DFT results

Crystal  Symmetry  Case  Theory  Remark  Result
GaN  P63mc  interstitial Cu at the I2 stacking fault on (0001), charge +1  DFT (r2SCAN)  -  Bader charge of Cu (on the lowest site in the fault) 0.45 e; distance from Cu to its nearest atom (on the lowest site in the fault) 2.015 Å; Bader charge of Cu (far from the fault) 0.46 e; distance from Cu to its nearest atom (far from the fault) 1.99 Å
NbC (niobium monocarbide)  Fm-3m  copper diffusing by the vacancy mechanism, on C's site, paired with a vacancy of C  DFT (r2SCAN)  -  Bader charge of Cu (at the transition state) -0.73 e; magnetic moment of Cu (at the transition state) 0.0 μB; relaxation volume (at the transition state) 12.6 Å³; shortest Cu-C distance (at the transition state) 2.01 Å; shortest Cu-Nb distance (at the transition state) 2.40 Å
N3Ta4  I4/mmm  diffusion of the Cu_Ta-V_Ta complex, an ordered alloy  DFT (r2SCAN)  -  Bader charge of Cu (at the transition state) 0.14 e; magnetic moment of Cu (at the transition state) 0.0 μB; relaxation volume (at the transition state) -2.7 Å³; shortest Cu-N distance (at the transition state) 2.29 Å; shortest Cu-Ta distance (at the transition state) 2.62 Å
ZnO (zinc oxide)  P6_3mc  substitutional Cu on the Zn site at the (10-10) IDB*, charge -1  DFT (r2SCAN)  the charge may not stay on the guest  Bader charge of Cu (on the site nearest the fault plane) 0.68 e; distance from Cu to its nearest atom (on the site nearest the fault plane) 1.874 Å; Bader charge of Cu (far from the fault) 0.87 e; distance from Cu to its nearest atom (far from the fault) 1.993 Å
clean (111) surface of copper  -  surface Cu atom (bonded to 9 Cu, and to O of the adsorbate; level with the adsorbate-free surface's top heavy atom; one of 3 alike) beside intact adsorbed SO2, coverage 1.14 per nm²  r2SCAN on r2SCAN+rVV10 geometries  -  Bader charge of Cu (ground state) 0.18 e; Bader charge of Cu (with the core hole, counting its charge) 0.68 e; range of the initial-state Cu 2p3/2 shifts over the like atoms (highest less lowest) 0.23 eV
isolated Cu atom dissolved in a-SiO2 (OH:Si = 1:6)  -  charge +1, mean over cells  DFT (r2SCAN)  the glass is a bond-switching model  Bader charge of Cu (at the start of migration) 0.75 e; net spin moment (at the start of migration) 0 μB; distance from Cu to its nearest atom (at the start of migration) 1.91 Å; strain energy of the glass (at the start of migration) 0.55 eV
Cu on Ti's site in amorphous Ti47N33O20  -  mean over sites  DFT (r2SCAN)  a learned potential made the glass  Bader charge of Cu 0.36 e; Bader volume of Cu 11.7 Å³; magnetic moment of Cu 0.0 μB; distance from Cu to its nearest atom 1.96 Å
interstitial Cu in amorphous Ru80P20  -  relaxed from the largest voids, mean over sites  DFT (r2SCAN)  a learned potential made the glass  Bader charge of Cu (at the easiest hop's saddle) 0.12 e; Bader volume of Cu (at the easiest hop's saddle) 10.5 Å³; magnetic moment of Cu (at the easiest hop's saddle) 0.0 μB; distance from Cu to its nearest atom (at the easiest hop's saddle) 2.26 Å
ZrC (zirconium carbide)  Fm-3m  copper at the zirconium position  DFT (r2SCAN)  -  Bader charge of Cu 0.69 e; magnetic moment of Cu 0.37 μB; relaxation volume -3.4 Å³; shortest Cu-C distance 2.39 Å
interstitial Cu in amorphous Ta3N5  -  charge +1, mean over cells  DFT (r2SCAN)  a learned potential made the glass  Bader charge of Cu (at the start of migration) 0.66 e; net spin moment (at the start of migration) 0 μB; distance from Cu to its nearest atom (at the start of migration) 1.98 Å; strain energy of the glass (at the start of migration) 0.52 eV
an extra Cu atom in hydrogenated amorphous carbon (a-C:H) with 36% H  -  charge 0, mean over cells' lowest sites  DFT (r2SCAN)  the glass is a bond-switching model  Bader charge of Cu 0.49 e; net spin moment 1 μB
Ta (tantalum)  Im-3m  copper on a lattice site  DFT (r2SCAN)  -  Bader charge of Cu -0.79 e; magnetic moment of Cu 0.0 μB; relaxation volume -5.6 Å³; shortest Cu-Ta distance 2.85 Å
interstitial Cu in amorphous Ru46W28N26  -  relaxed from the largest voids, mean over sites  DFT (r2SCAN)  a learned potential made the glass  Bader charge of Cu (at rest) 0.21 e; Bader volume of Cu (at rest) 11.5 Å³; magnetic moment of Cu (at rest) 0.0 μB; distance from Cu to its nearest atom (at rest) 2.08 Å
interstitial Cu in amorphous WO3  -  charge +2, mean over cells  DFT (r2SCAN)  a learned potential made the glass  Bader charge of Cu (at the transition state of migration) 1.30 e; net spin moment (at the transition state of migration) 1 μB; distance from Cu to its nearest atom (at the transition state of migration) 1.81 Å; strain energy of the glass (at the transition state of migration) 1.75 eV
MoC (molybdenum monocarbide)  P-6m2  copper diffusing by the vacancy mechanism, on C's site, paired with a vacancy of C  DFT (r2SCAN)  -  Bader charge of Cu (at the transition state) -0.50 e; magnetic moment of Cu (at the transition state) 0.0 μB; relaxation volume (at the transition state) 10.6 Å³; shortest Cu-Mo distance (at the transition state) 2.30 Å; shortest Cu-C distance (at the transition state) 2.83 Å
Co (cobalt)  P6_3/mmc  (0001) cleavage through a layer of substitutional Cu on Co sites, 4.78 Cu per nm² or 1 per 4 primitive cells of the plane, neutral cell, cut between atomic planes 1.98 Å apart, with Cu on the relaxed surface after cleaving  DFT-PBEsol  -  Bader charge of Cu -0.12 e; shortest Cu-Co distance 2.463 Å; height of Cu above the outermost host atom 0.17 Å; magnetic moment of Cu 0.08 μB
an extra Cu atom in amorphous SiOCN with 11% H  -  charge +1, mean over cells  DFT (r2SCAN)  the glass is a bond-switching model  Bader charge of Cu (at the transition state of migration) 0.72 e; net spin moment (at the transition state of migration) 0 μB; distance from Cu to its nearest atom (at the transition state of migration) 1.94 Å; strain energy of the glass (at the transition state of migration) 0.66 eV
W2C  P-31m  interstitial Cu  DFT (r2SCAN)  -  Bader charge of Cu -0.28 e; magnetic moment of Cu 0.0 μB; relaxation volume 10.0 Å³; shortest Cu-C distance 2.22 Å; shortest Cu-W distance 2.42 Å
interstitial Cu in amorphous SiO2  -  charge 0, mean over cells  DFT (r2SCAN)  a learned potential made the glass  Bader charge of Cu (at the transition state of migration) 0.21 e; net spin moment (at the transition state of migration) 1 μB; distance from Cu to its nearest atom (at the transition state of migration) 2.17 Å; strain energy of the glass (at the transition state of migration) 0.57 eV
ZnTe (zinc telluride)  F-43m  copper interstitial at a coherent twin boundary (CTB) lying on (111), a rotation twin, charge +1  DFT (r2SCAN)  -  Bader charge of Cu (on the lowest site in the fault) 0.19 e; distance from Cu to its nearest atom (on the lowest site in the fault) 2.502 Å; Bader charge of Cu (far from the fault) 0.21 e; distance from Cu to its nearest atom (far from the fault) 2.591 Å
interstitial Cu in amorphous Al2SiO5  -  charge +1, mean over cells' lowest sites  DFT (r2SCAN)  a learned potential made the glass  Bader charge of Cu 0.71 e; net spin moment 0 μB
amorphous TiN with one Ti atom replaced by Cu  -  mean over sites  DFT (r2SCAN)  a learned potential made the glass  Bader charge of Cu 0.55 e; Bader volume of Cu 12.1 Å³; magnetic moment of Cu 0.0 μB; distance from Cu to its nearest atom 1.96 Å
CoSi2 (cobalt disilicide)  Fm-3m  copper at the cobalt position  DFT (r2SCAN)  -  Bader charge of Cu -0.86 e; magnetic moment of Cu 0.0 μB; relaxation volume 3.2 Å³; shortest Cu-Si distance 2.37 Å
Cu adatom on free-standing 1H-phase MoS2 monolayer under 6% biaxial tension with a top-face and a bottom-face S vacancy placed as close as possible  -  where it lands  r2SCAN+rVV10  -  Bader charge of Cu -0.09 e; Hirshfeld moment of Cu 0.06 μB; net spin moment 1 μB; shortest Cu-Mo distance 2.57 Å